ZrSe$_{2}$O$_{6}$ (#164); MACE-MPA-0+D3(BJ) (machine-learned potential); volume: 16.0 Å³/atom
Ge$_{4}$Sn$_{2}$STe$_{5}$ (#156); MACE-MPA-0 (machine-learned potential); energy of formation: -0.18 eV/atom